Calculated properties

| crystal | space group | theory | mixing energy relative to InGa5Sb3As3 and InGa5Sb3Bi3 in the Pmm2 structure [meV per atom] |
|---|---|---|---|
| InGa5Sb3BiAs2 | Pm | r2SCAN meta-GGA | 6.762 |